Calculated properties

r2SCAN ΔSCF on r2SCAN+rVV10 geometries predicts that a surface Ir atom (bonded to H and 9 Ir; level with the adsorbate-free surface's top heavy atom) beside reacted HCHO (split into CHO (on Ir) and H (on Ir)) on bare Ir(111) (coverage 0.98 per nm²) (remark: other products may be lower) has a core-level Ir 4f7/2 binding energy (from the Fermi level, calibrated to one measured line) of 60.54 eV, a core-level Ir 4f7/2 binding-energy shift (relative to the substrate's own line) of -0.27 eV, an initial-state part of the Ir 4f7/2 shift (relative to the substrate's own line) of -0.44 eV and a final-state (screening) part of the Ir 4f7/2 shift (relative to the substrate's own line) of 0.17 eV.